Computed values

When F6RhZn (space group P-31c, trigonal) is calculated with r²SCAN shifted to the HSE06 gap, the refractive index at 589 nm (across c) is 1.83 and the refractive index at 589 nm (along c) is 1.87.
We ran r2SCAN meta-GGA on HfO5Y2 (space group C2/c, monoclinic) and found that its shear modulus is 62.0 GPa, its Young's modulus is 164 GPa, its Poisson ratio is 0.32, its density is 6.42 g/cm³, its hydrostatic bulk modulus is 150 GPa and its universal anisotropy index is 0.61.
We ran r2SCAN meta-GGA on CoGeH2Pu (space group Cmcm, orthorhombic) and found that its magnetisation is 1.19 T and its spin polarisation at Fermi level is 30 %.
When Mn2O5V (space group C2/c, monoclinic) is calculated with r²SCAN+U, the shear modulus is 55.0 GPa, the Young's modulus is 142 GPa, the Poisson ratio is 0.29, the density is 4.06 g/cm³, the hydrostatic bulk modulus is 109 GPa and the universal anisotropy index is 0.25.
We ran r2SCAN meta-GGA on recoil-free γ-ray resonance absorption by iridium-193 in Fe3Hf4Ir (space group Pmmm, orthorhombic) and found that its isomer shift against Ir metal (Ir) is 1.79 mm/s.
When AgC2Li2O6 (space group P-1, triclinic) is calculated with HSE06 hybrid DFT, the calculated least direct gap is 2.21 eV.
When S3Se4SiY8 (space group R-3m, rhombohedral) is calculated with r2SCAN meta-GGA, the field gradient Vzz (Si) is -0.05 ×10²¹ V/m², the field gradient's asymmetry (Si) is 0.00, the field gradient Vzz (S) is -0.91 ×10²¹ V/m², the field gradient's asymmetry (S) is 0.35, the quadrupole coupling size (S) is 1.53 MHz and the highest NQR line (S) is 0.779 MHz.
When Bi2Hf2Ni4Sb2Zr (space group I-42m, tetragonal) is calculated with r2SCAN meta-GGA, the field gradient Vzz (Hf) is 2.14 ×10²¹ V/m², the field gradient's asymmetry (Hf) is 0.00, the quadrupole coupling size (Hf) is 174 MHz, the highest NQR line (Hf) is 37.3 MHz, the field gradient Vzz (Zr) is -1.63 ×10²¹ V/m² and the field gradient's asymmetry (Zr) is 0.00.
We ran r2SCAN meta-GGA on Ag2CaIn2 (space group C2/m, monoclinic) and found that its shear modulus is 15.0 GPa, its Young's modulus is 41.1 GPa, its Poisson ratio is 0.37, its density is 6.62 g/cm³, its hydrostatic bulk modulus is 49.6 GPa and its universal anisotropy index is 2.9.
We ran r²SCAN shifted to the HSE06 gap+SOC on Ga2PbS4 (space group Fddd, orthorhombic) and found that its onset of direct absorption at 1 per μm is 2.99 eV, its calculated onset above band gap is 0.19 eV, its onset of direct absorption at 10 per μm is 3.20 eV, its direct absorption at 589 nm is 0.00 per μm and its efficiency of an ideal solar cell 0.5 μm thick by direct absorption is 4.8 %.
When Al3GaTi2 (space group Cmmm, orthorhombic) is calculated with r2SCAN meta-GGA, the volume is 15.6 Å³ per atom.
When Nb3Al2N (space group P4132) is calculated with r2SCAN meta-GGA, the interband ε2 (3 eV) is 17 and the interband ε2 (5 eV) is 11.
When post-perovskite CaO3Ru is calculated with r2SCAN meta-GGA, the distance to the next valence band of its spin is 0.00 eV.
We ran r2SCAN meta-GGA on BIrZn (space group P21/m, monoclinic) and found that its absorption of a small sphere in water (400 to 700 nm) is 12 μm²/μm³ and its absorption of a small sphere in water (700 to 1350 nm) is 4.9 μm²/μm³.
When B2FeIr5Sc2 (space group P4/mbm, tetragonal) is calculated with r2SCAN meta-GGA, the unscreened plasma energy of free electrons is 2.32 eV, the least unscreened plasma energy over polarisations is 1.95 eV, the lowest plasmon is 21.88 eV, the sunlight absorbed by an opaque piece is 48 %, the daylight through a 10 nm film is 16 % and the width of hyperbolic range is 0.00 eV.
We ran r2SCAN meta-GGA on Mo6Nb2W (space group C2/m, monoclinic) and found that its nearest neighbours (Mo–Mo) is 2.74 Å, its nearest neighbours (Nb–Mo) is 2.75 Å and its nearest neighbours (W–Mo) is 2.75 Å.
When BaSrPdO3 (space group Imm2) is calculated with r2SCAN meta-GGA, the electrons per atom (filled shells, Ba 5p) is 5.8, the band centre from the valence band top (filled shells, Ba 5p) is -11.35 eV, the electrons per atom (filled shells, Pd 4d) is 8.6, the band centre from the valence band top (filled shells, Pd 4d) is -2.55 eV, the electrons per atom (filled shells, O 2p) is 5.2 and the band centre from the valence band top (filled shells, O 2p) is -2.52 eV.
When Ga7MgZn2 (space group Cmmm, orthorhombic) is calculated with r2SCAN meta-GGA, the width of hyperbolic range is 0.00 eV and the mean interband ε2 from 800 to 2500 nm is 65.
When Cu3RhF9 (space group Cc) is calculated with r2SCAN meta-GGA, the energy above hull is 118 meV/atom, the cohesive energy is 3.63 eV/atom and the density is 4.73 g/cm³.
We ran r2SCAN meta-GGA on BaSrZn10 (space group Pmmm, orthorhombic) and found that its permittivity at 633 nm (ε1) is -5.1 and its permittivity at 633 nm (ε2) is 28.
We ran r2SCAN meta-GGA on BeSeO3·H2O (space group P212121, orthorhombic) and found that its electrons per atom (filled shells, H 1s) is 0.4, its band centre from the valence band top (filled shells, H 1s) is -7.19 eV, its electrons per atom (filled shells, Se 4p) is 2.1, its band centre from the valence band top (filled shells, Se 4p) is -4.55 eV, its electrons per atom (filled shells, O 2p) is 4.9 and its band centre from the valence band top (filled shells, O 2p) is -3.00 eV.
When YPt5 (space group Cmmm) is calculated with r2SCAN meta-GGA, the resistivity times mean free path along worst axis is 13.2 ×10⁻¹⁶ Ω m².
When AuGaSc (space group P-62m, hexagonal) is calculated with r2SCAN meta-GGA, the bulk modulus is 116 GPa.
We ran r2SCAN meta-GGA on Ga3Ni4SnY2 (space group P-4m2, tetragonal) and found that its volume is 16.7 Å³ per atom.
When YAu2In (space group P63/mmc) is calculated with r2SCAN meta-GGA, the states at the Fermi level per eV per atom of its element (Y 4d) is 0.80, the states at the Fermi level per eV per atom of its element (Au 5d) is 0.11, the states at the Fermi level per eV per atom of its element (In 5s) is 0.040 and the states at the Fermi level per eV per atom of its element (In 5p) is 0.57.
We ran r2SCAN meta-GGA on AuGe4La2Pt3 (space group P-4m2, tetragonal) and found that its mean interband ε2 from 800 to 2500 nm is 27.
We ran r2SCAN meta-GGA on BiPd8Sb2 (space group P-1, triclinic) and found that its states at the Fermi level per eV per atom of its element (Pd 4d) is 0.20, its states at the Fermi level per eV per atom of its element (Bi 6s) is 0.044, its states at the Fermi level per eV per atom of its element (Bi 6p) is 0.41, its states at the Fermi level per eV per atom of its element (Sb 5s) is 0.050 and its states at the Fermi level per eV per atom of its element (Sb 5p) is 0.29.
We ran r2SCAN meta-GGA on PuS4Th (space group P4/mmm, tetragonal) and found that its energy of formation is -2.05 eV per atom.
When Pr3UO6Cl3 (space group P63/m) is calculated with r2SCAN meta-GGA, the hole mass (in the ab plane) is 1.4 m_e and the hole mass (along c) is 1.3 m_e.
When C2H7O8PSr (space group P21/c) is calculated with r²SCAN+rVV10, the elastic constant (C11) is 46.3 GPa, the elastic constant (C12) is 33.9 GPa, the elastic constant (C13) is 31.0 GPa, the elastic constant (C22) is 68.4 GPa, the elastic constant (C23) is 37.4 GPa and the elastic constant (C33) is 104 GPa.
We ran r²SCAN+rVV10 shifted to the HSE06 gap on Cs2Po4Pt3 (space group Fmmm, orthorhombic) and found that its refractive index at 589 nm (along a) is 4.61, its refractive index at 589 nm (along b) is 4.13 and its refractive index at 589 nm (along c) is 3.99.
When CuO3Se (space group Pbca, orthorhombic) is calculated with r²SCAN+U, the field gradient Vzz (Cu) is -18.3 ×10²¹ V/m², the field gradient's asymmetry (Cu) is 0.49, the quadrupole coupling size (Cu) is 97.4 MHz, the highest NQR line (Cu) is 50.6 MHz, the field gradient Vzz (Se) is -35.8 ×10²¹ V/m² and the field gradient's asymmetry (Se) is 0.17.